Calculated properties

With B3LYP-D4/C-PCM, we obtain for the first transition state in the aqueous cleavage of the Si-O bond of Si(OH)3-OSn(OH)3 (a cluster model of a silicate of Sn) by HF with H3O⁺ (3 further explicit waters, etchant at 1 mol/L, its parts already together, associative path; at this point: Si-F forms and H transfer) a Si–O_LG distance (LG: leaving group) of 1.634 Å, an imaginary-mode frequency νi (magnitude) of 148 1/cm, a d(Si–F) of the forming bond of 2.048 Å and an angle of the bond being formed to the leaving-group bond of 86 degrees.
With ωB97X-D3(BJ), we obtain for gaseous Si(OEt)3⁺ (singlet, cation of: triethoxosilicon) a center-to-ligand Si-O separation of 1.564 Å and an O–Si–O angle of 120 degrees.
Calculations on the second transition state in the aqueous cleavage of the Si-O bond of SiF3-OB(OH)2 (a cluster model of borosilicate glass) by H3PO4 (3 further explicit waters, etchant at 1 mol/L, associative path; at this point: Si-O forms and H transfer) with B3LYP-D4/C-PCM yield a Si–O_LG distance (LG: leaving group) of 1.670 Å, an imaginary-mode frequency νi (magnitude) of 56 1/cm, a d(Si–O) of the forming bond of 2.882 Å and an angle of the bond being formed to the leaving-group bond of 75 degrees.
Calculations on TS1 (Si(OSiH3)(OH)2-OH + H3PO4, Si–O cleavage, SiO2 cluster model, aq.) (3 further explicit waters, etchant at 1 mol/L, associative path; at this point: Si-O forms and H transfer) with B3LYP-D4/C-PCM yield a Si–O_LG distance (LG: leaving group) of 1.712 Å, an imaginary-mode frequency νi (magnitude) of 799 1/cm, a d(Si–O) of the forming bond of 1.896 Å and an angle of the bond being formed to the leaving-group bond of 86 degrees.
Calculations on the intermediate in the aqueous cleavage of the Si-O bond of C8H24O4Si4 (SMILES C[Si]1(C)O[Si](C)(C)O[Si:1](C)(C)[O:2][Si](C)(C)O1, between its mapped atoms) by acid hydrolysis with H3O⁺ (3 further explicit waters, etchant at 1 mol/L, associative path; at this point: adduct) with B3LYP-D4/C-PCM yield a Si–O_LG distance (LG: leaving group) of 1.950 Å.
With B3LYP-D4/C-PCM, we obtain for the first intermediate in the aqueous cleavage of the Si-O bond of SiF3-OGe(OH)3 (a cluster model of SiGe's oxide) by HF2⁻ (3 further explicit waters, etchant at 1 mol/L, associative path; at this point: adduct) a Si–O_LG distance (LG: leaving group) of 1.651 Å.
Calculations on the fourth intermediate in the aqueous cleavage of the Si-O bond of SiF3-OAs(OH)2 (a cluster model of arsenic-doped oxide) by OH⁻ (3 further explicit waters, etchant at 1 mol/L, associative path; at this point: adduct) with B3LYP-D4/C-PCM yield a Si–O_LG distance (LG: leaving group) of 1.894 Å.
With B3LYP-D4/C-PCM, we obtain for the fourth transition state in the aqueous cleavage of the Si-O bond of SiF3-OSi(NH2)3 (a cluster model of silicon oxynitride) by OH⁻ (3 further explicit waters, etchant at 1 mol/L, associative path; at this point: H transfer) a Si–O_LG distance (LG: leaving group) of 1.760 Å and an imaginary-mode frequency νi (magnitude) of 793 1/cm.